Simulation summary

Calculations on LiRhIn2 (space group Fm-3m) with RPBE + Boltzmann transport with electron-phonon scattering (remark: the same calculation in r2SCAN missed its lab check) yield an electron-phonon resistivity ρ_e-ph at T = 295 K of 10.5 micro-ohm cm and an EMFP at 295 K (ρλ product / phonon-limited resistivity) of 9.36 nm.

With RPBE + Boltzmann transport, we obtain for tetragonal WSi₂ (remark: the same calculation in r2SCAN missed its lab check) a ρ_ph along the a axis at 295 K of 14.4 micro-ohm cm, a c-axis phonon-limited resistivity at 295 K of 9.47 micro-ohm cm and an average electrical resistivity over crystal directions at 295 K, phonon scattering only of 12.3 micro-ohm cm.

Calculations on orthorhombic LaPd (space group Cmcm, no. 63) (lattice constants a < c < b) with RPBE + Boltzmann transport with electron-phonon scattering (remark: the same calculation in r2SCAN missed its lab check) yield a ρ_ph along the a axis at 295 K of 21.4 micro-ohm cm, a b-axis phonon-limited resistivity at 295 K of 26.6 micro-ohm cm, a c-axis phonon-limited resistivity at 295 K of 15.4 micro-ohm cm, a phonon-limited ρ (295 K, from direction-averaged σ) of 20.1 micro-ohm cm and an EMFP at 295 K (ρλ product / phonon-limited resistivity) of 6.47 nm.

With RPBE + Boltzmann transport with electron-phonon scattering, we obtain for fcc K an electron-phonon resistivity ρ_e-ph at T = 295 K of 6.70 micro-ohm cm and an EMFP at 295 K (ρλ product / phonon-limited resistivity) of 35.4 nm.

Calculations on PdTe2 (space group P-3m1) with PBEsol + Boltzmann transport with electron-phonon scattering (remark: the same calculation in r2SCAN missed its lab check; without dispersion, so weakly bound layers or chains may lie too far apart) yield a ρ_ph along the a axis at 295 K of 16.3 micro-ohm cm, a c-axis phonon-limited resistivity at 295 K of 19.7 micro-ohm cm, a phonon-limited ρ (295 K, from direction-averaged σ) of 17.3 micro-ohm cm and an EMFP at 295 K (ρλ product / phonon-limited resistivity) of 7.33 nm.

With RPBE + Boltzmann transport, we obtain for HfNi2Si2 (space group I4/mmm) (remark: the same calculation in r2SCAN missed its lab check) a ρ_ph along the a axis at 295 K of 16.8 micro-ohm cm, a c-axis phonon-limited resistivity at 295 K of 9.11 micro-ohm cm and an average electrical resistivity over crystal directions at 295 K, phonon scattering only of 13.1 micro-ohm cm.

Calculations on D022 NbPd₃ (space group I4/mmm, no. 139) with r2SCAN + Boltzmann transport with electron-phonon scattering (remark: this method missed its lab check) yield a ρ_ph along the a axis at 295 K of 11.1 micro-ohm cm, a c-axis phonon-limited resistivity at 295 K of 19.9 micro-ohm cm, a phonon-limited ρ (295 K, from direction-averaged σ) of 13.1 micro-ohm cm and an EMFP at 295 K (ρλ product / phonon-limited resistivity) of 10.2 nm.

With PBEsol + Boltzmann transport with electron-phonon scattering, we obtain for V2H (space group C2/m) (axes b < a < c) (remark: the same calculation in r2SCAN missed its lab check; the lattice has imaginary phonons at 295 K in one or more functionals) a phonon-limited ρ (295 K, from direction-averaged σ) of 19.1 micro-ohm cm and an EMFP at 295 K (ρλ product / phonon-limited resistivity) of 3.60 nm.

Calculations on CsCl-type OsSi with PBEsol + Boltzmann transport with electron-phonon scattering (remark: the same calculation in r2SCAN missed its lab check) yield an electron-phonon resistivity ρ_e-ph at T = 295 K of 4.24 micro-ohm cm and an EMFP at 295 K (ρλ product / phonon-limited resistivity) of 36.7 nm.

Calculations on cubic NiSi₂ (space group Fm3̄m, no. 225) with PBEsol + Boltzmann transport (remark: the same calculation in r2SCAN missed its lab check) yield an electron-phonon resistivity ρ_e-ph at T = 295 K of 10.8 micro-ohm cm, an electron-phonon resistivity ρ_e-ph at T = 373 K of 14.2 micro-ohm cm and an electron-phonon resistivity ρ_e-ph at T = 673 K of 26.6 micro-ohm cm.

With r2SCAN + SOC + Boltzmann transport, we obtain for hexagonal TaB₂ (remark: the same calculation in r2SCAN missed its lab check; the phonons aren't converged) a ρ_ph along the a axis at 295 K of 13.0 micro-ohm cm, a c-axis phonon-limited resistivity at 295 K of 12.2 micro-ohm cm and an average electrical resistivity over crystal directions at 295 K, phonon scattering only of 12.7 micro-ohm cm.

With RPBE + Boltzmann transport with electron-phonon scattering, we obtain for Ni2TaAl (space group Fm-3m) (remark: the same calculation in r2SCAN missed its lab check; the lattice has imaginary phonons at 295 K in one or more functionals) an electron-phonon resistivity ρ_e-ph at T = 295 K of 62.2 micro-ohm cm and an EMFP at 295 K (ρλ product / phonon-limited resistivity) of 1.98 nm.